DFT results

| compound | symmetry | case | theory | remark | result |
|---|---|---|---|---|---|
| HfZrO4 | Pc | Mg substituting for Hf complexed with a missing O atom, O site, 2 Hf + 1 Zr neighbours at a mean 2.11 Å, net moment 0 μB at charge 0 and 1 μB at charge -1 | hybrid DFT (HSE06) | such energies were too low in their lab check | vertical emission energy for radiative electron capture at charge state 0 0.11 eV; Franck-Condon photoionization energy for electron release from charge -1 2.34 eV |
| elementary step PtF2* + * → PtF* + F* on Pt(111) | - | - | harmonic transition-state theory on r²SCAN+rVV10//rev-vdW-DF2 | the same calculation in rev-vdW-DF2 missed its lab check on barriers | decadic logarithm of the forward rate coefficient in s⁻¹ at 200 °C 8.5; decadic logarithm of the forward rate coefficient in s⁻¹ at 300 °C 9.3; decadic logarithm of the forward rate coefficient in s⁻¹ at 400 °C 9.9; log10 kb (s⁻¹ per site, unit coverages) at 300 °C 9.3 |
| reaction Ir(CH2CHCHCH2)(Cp)* + O* → Ir(CH2CHCHCH2)* + cyclo[CH(O)CHCHCHCH]* on Ir(211) | - | - | optB88-vdW//rev-vdW-DF2 | the same calculation in rev-vdW-DF2 missed its lab check; the path may rise further; a lower minimum lies just before the saddle; only an estimate, as no saddle converged | activation barrier with respect to the separately adsorbed reactants 2.26 eV |
| bare TiN(100) surface | - | surface Ti atom (bonded to 5 N, and to C of the adsorbate; 0.1 Å above the adsorbate-free surface's top heavy atom; one of 2 alike) beside the adsorbed product of the step AlMe2* → AlMe* + Me* (earlier: AlMe3 monomer dissociates at its bond to Me), adsorbed at an areal density of 0.86/nm² | r²SCAN+rVV10 | the program warned about the relaxation's electronic state; the product may have lower forms | distance from Ti to its nearest bonded N neighbour 2.11 Å; distance from Ti to its farthest bonded N neighbor 2.28 Å; titanium–carbon bond distance to the adsorbate 2.15 Å |
| RhSi | Pnma | Na substituting for Si | DFT (r2SCAN) | - | Bader charge on Na 0.74 e; Na site moment, m(Na) 0 μ_B; defect relaxation volume 6.1 Å³; d_min(Na-Rh) 2.52 Å; d_min(Na-Si) 2.77 Å |
| O vacancy with added 2 H near the interface of amorphous Al2O3 on ZnO(11-20) | - | 0.5 Å deep in a-Al2O3, measured from interface 1 | hybrid DFT (HSE06) | one site in one model; a lower structure may be missing; not checked against measurements | passivation energy ΔE_pass w.r.t. molecular H2 at EF − E_VBM = Eg/2 in ZnO (< 0 if exothermic) -0.68 eV |
| Ta2N | P-3m1 | free-standing 1.02 nm diameter [0001] nanowire, 30 atoms per repeat, as Ta20N10 | PBEsol on rescaled r²SCAN geometries | this method missed its lab check on elements' work functions | work function Φ 3.93 eV |
| near-interfacial interstitial C in a stack of nitrided SiO2 on the polar faces of 4H-SiC | - | 0.6 Å into the amorphous SiO2 from interface 2, the C face, (000-1), of 4H-SiC against nitrided SiO2, bonded to 2 C at charge +2, bonded to 1 C + 3 Si at charge -2, Fermi level at the VBM of 4H-SiC, against graphite | HISS | one site in one model; includes a wider rearrangement of the stack; the defect moves or rebonds away from this site; not converged with the cell's size; not checked against measurements | E_form(q = +1) -0.83 eV |
| 3C-SiC | F-43m | Mg on Si's site, 3C polytype, charge +1, spin 3/2, about Td symmetry, nucleus: C with 4 Si at 1.88 to 1.89 Å, 5.97 Å from the atom with the most spin, mean of 12 alike | PBEsol on HSE06 geometries | - | carbon-13 contact hyperfine coupling 0.40 MHz; dipolar ¹³C hyperfine coupling constant T (A∥ = a_iso + 2T) 0.54 MHz; Voronoi spin population of the atom 0.015 electrons |
| orthorhombic (Pca2_1) ZrO2(001) ferroelectric capacitor with W(110) electrodes at zero bias | - | 8 cation planes thick, bcc W strained to fit the film, abrupt single-domain model, polarization counted from cubic fluorite, with 1/2 H added for each outermost cation at its top interface, polarized toward the top interface | r²SCAN+rVV10 | the same calculation in HSE06 missed its lab check | n-type SBH (polarization away from the interface) 1.57 eV; electron SBH at the interface on the head side of the polarization vector 1.72 eV; EF − EV at the interface that the polarisation points away from 2.84 eV; hole SBH at the interface on the head side of the polarization vector 2.70 eV |
| aqueous HF cleavage of the B-N bond of the B(NH2)2-NHB(NH2)2 cluster, a model of boron nitride | - | 3 additional explicit water molecules, 1 M etchant, associative mechanism | r²SCAN-D4/SMD//B3LYP-D4 | this method missed its lab check | Gibbs free energy of the reactant complex relative to the separated reactants at 25 °C 0.0 kJ mol⁻¹; ΔG of TS1 for B-F bond formation at 25 °C with respect to the separate reactants 31.3 kJ mol⁻¹; ΔG(INT1, adduct) at 25 °C relative to separated reactants -16.3 kJ mol⁻¹; Gibbs free energy of the second intermediate (adduct) relative to the separated reactants at 25 °C 19.2 kJ mol⁻¹; Gibbs free energy of the third intermediate (adduct) relative to the separated reactants at 25 °C 4.4 kJ mol⁻¹; relative Gibbs energy of TS4 (B-N bond breaking, 25 °C, separated reactants set to zero) 23.5 kJ mol⁻¹ |
| monoclinic HfO2 | - | Sc substituting for Hf complexed with Cu in an interstitial position, spin-1/2 center with charge -1 and roughly C1 symmetry | r²SCAN on HSE06 geometries | this charge is never the stable one | total spin-up minus spin-down population of the Cu atoms 0.26 electrons; total spin-up minus spin-down population of the Hf atoms 0.37 electrons; total spin-up minus spin-down population of the O atoms 0.36 electrons; total spin-up minus spin-down population of the Sc atoms 0.01 electrons |
| a-In–Ga–Zn–O with cation ratio In:Ga:Zn = 1:2:1 | - | Ga atom (with a share of the trapped electrons; neighbours O at 1.85, 1.85 and 1.95 Å; nearest metal In at 2.71 Å; 2.54 Å from the defect) at an O vacancy holding one H (charge -1; as H on metal; the missing O was bonded to 1 In and 2 Ga; nearest metals Ga at 1.9 Å, In at 2.0 Å, Ga at 2.5 Å, Zn at 2.7 Å and In at 3.1 Å) | DFT (r2SCAN) | a learned potential made the glass; metals trap two of the electrons, and in HSE06 such forms are almost never as stable as charge +1; includes a lasting rearrangement of the glass | s-electron gain inside the atomic sphere vs. the same atom with no defect 0.07 |
| a Ge dangling bond (backed by three Ge) near the interface of Al2O3 on Ge(001) | - | 0.6 Å into the Ge from interface 2, the lower (001) face of Ge against Al2O3, total charge 0, reaction: Ge• + HCl → Ge-Cl + H | RPBE | one path at one site in one model; not checked against measurements | ΔE of reaction, isolated reactants to isolated products 2.62 eV |
| MgF2 (110) | - | ligand transfer F* + SiHCl(CH3)2 → H* + SiFCl(CH3)2, which hands H to a top Mg atom (originally bonded to 5 F), surface unit cell of 1.58 nm² | r²SCAN+rVV10 | this method missed its lab check on barriers; a lower path may exist; the barrier may be largely the molecule's release from another site | Ea from the adsorbed state 1.63 eV; ETS relative to the separated reactants 0.63 eV; Ea,reverse relative to an intermediate 0.07 eV |
| Si substituting for the Ga of a Ga dangling bond with three N back-bonds near the interface of SiO2 on the polar faces of Al0.25Ga0.75N | - | in Al0.25Ga0.75N, 0.5 Å from the metal-polar Al0.25Ga0.75N(0001)/SiO2 interface (no. 1) | TASK | one site in one model; one charge is only metastable; the defect moves or rebonds away from this site; the carrier is trapped on other atoms nearby; the same calculation in HSE06 missed its lab check | trap energy ET − EV for the -1/-2 transition, with respect to the Al0.25Ga0.75N valence band 3.80 eV |
| ZrSiO4 | I41/amd | La on Zr's site, charge +1, spin 1, about C1 symmetry, nucleus: O with 1 Si at 1.60 Å, 1 Zr at 2.14 Å and 1 La at 2.44 Å, 2.43 Å from the atom with the most spin | DD-PBE0 on HSE06 geometries | the defect's images may have set the spin's place | ¹⁷O isotropic hyperfine coupling constant -2.54 MHz; axial component of the ¹⁷O hyperfine tensor, (A∥ − A_iso)/2 -7.23 MHz; CQ(¹⁷O) 3.45 MHz; Voronoi spin population of the atom 0.079 electrons |
| GaAs | - | Ga on the As site complexed with S substituting for As, charge +1, spin 1, about Cs symmetry, nucleus: Ga with 3 As at 2.43 to 2.47 Å and 1 Ga at 2.52 Å, 2.52 Å from the atom with the most spin, mean of 2 alike | DD-PBE0 on HSE06 geometries | the ground state is unsure; the isotropic part lacks core polarization | gallium-69 contact hyperfine constant 124 MHz; axial hyperfine coupling constant b of ⁶⁹Ga (with A∥ = a + 2b) 26.1 MHz |
| amorphous InGaZnO4 of low density (5.53 g/cm³) | - | O atom (bonded to 3 In and 1 Zn; 3.25 Å from the defect) at an O vacancy with one H 2.6 Å away (charge -1; as H on metal; the missing O was bonded to 2 In and 1 Zn; the metals nearest to the vacant site are In at 1.5 Å, In at 1.9 Å, Zn at 3.3 Å, Zn at 3.4 Å and Zn at 3.5 Å) | DFT (r2SCAN) | not checked against measurements; a learned potential made the glass; the structure isn't a minimum in HSE06; metals trap two of the electrons, and in HSE06 such forms are almost never as stable as charge +1; without the cell's charged background, about 0.2 eV higher per unit of positive charge; with the core hole its sign may differ | initial-state contribution to the O 1s binding energy shift from the average over O atoms in the defect-free film 0.05 eV; initial-state O 1s core-level binding energy shift relative to the same atom in the defect-free structure 0.25 eV |
| Mn diffusion along the Σ27 (115)[1-10] symmetric tilt grain boundary in fcc Cu | - | - | DFT (r2SCAN) | this method missed its lab check | segregation energy from the Cu lattice interior, most stable bulk site as reference (negative = stable segregation) -0.29 eV |
| β-Si3N4(10-10) with 4.5 NH2/nm² and 4.5 NH/nm² | - | band of the wag of NH2 bonded to Si (one mode per cell) at the reacting site after the step N-H* + SiMe3(NMe2) → N-SiMe3* + HNMe2, 1.3 nm² supercell | DFT-PBEsol | not checked against measurements; the product may have lower forms; less sure, as it couples to atoms that were held | absolute IR intensity A per cell (E-field perpendicular to the surface) 31 km/mol |
| OH dissociation (OH* → H* + O*) on Al/Rh-terminated RhAl(110) carrying 8.9 preadsorbed O per square nanometre | - | 1.01 nm² surface supercell | RPBE//rev-vdW-DF2 | the barrier may be too high, as the path starts above the reactants' lowest state; the surface itself rearranges; the layer rearranges into a higher form than its reference, and a lower one may exist; may include a further rebuilding of the surface | change in transition-state energy from the clean surface, with both energies relative to the gas 0.46 eV |
| Ti | P63/mmc | Ni solute atom at an Ti lattice site near the I2 SF on (0001) | DFT (r2SCAN) | this method probably overstates the magnetism | d_min(Ni–X) at the site nearest the fault plane, X = any neighboring atom 2.813 Å; Ni nearest-neighbour distance far from the fault plane 2.777 Å; relaxation volume far from the fault -8.6 Å³ |
| uncovered (110) face of molybdenum | - | Ti atom (in Br4Ti; bonded to 4 Br, and to 4 Mo of the surface) of reacted TiBr4 (split into Br2Ti (on Mo) and 2 × Br (on Mo)), adsorbed at an areal density of 0.89/nm² | RPBE ΔSCF on r²SCAN+rVV10 geometries | its lab check passed, but had no case like this; its calibration, in a metal, may not carry over; other products may be lower; less sure for a transition metal in a compound | Ti 2p3/2 core-level binding energy relative to EF (calibrated against one experimental peak) 454.18 eV |